When cubic RuFeTiSi in F-43m is calculated with r2SCAN meta-GGA, the magnetic moment is 0.0 μ_B/atom.